Calculated properties

[transition-state theory on HSE06-D3(BJ)//r2SCAN+rVV10] hydrogen-passivated germanium (001) 2×1 surface at −3.0% strain parallel to the surface, reaction H* + H* → H2(g) (recombinative desorption) at the two atoms of one dimer (Ge-H and Ge-H), surface cell area 2.41 nm² (remark: r2SCAN+rVV10 missed its lab check on barriers): log10 of the rate constant of crossing the barrier in s⁻¹ (300 °C) = -5.3, log10 of the rate constant of crossing the barrier in s⁻¹ (400 °C) = -2.5, log10 of the rate constant of crossing the barrier in s⁻¹ (500 °C) = -0.3
[transition-state theory on HSE06-D3(BJ)//r2SCAN+rVV10 with a ωB97M-V cluster correction] otherwise Cl-terminated Si(001)-(2×1), reaction GeH3C4H9(g) → GeH2C4H9* + H* (dissociative adsorption) at the two atoms of one dimer (bare Si and bare Si), surface cell area 2.36 nm² (remark: r2SCAN+rVV10 missed its lab check on barriers): log10 of the rate constant of crossing the barrier in s⁻¹ (from the adsorbed state, 400 °C) = 10.1, log10 of the rate constant of crossing the barrier in s⁻¹ (from the adsorbed state, 600 °C) = 10.7, log10 of the rate constant of crossing the barrier in s⁻¹ (from the adsorbed state, 800 °C) = 11.2, log10 of the rate constant of crossing the barrier in s⁻¹ (from the adsorbed state, 1000 °C) = 11.4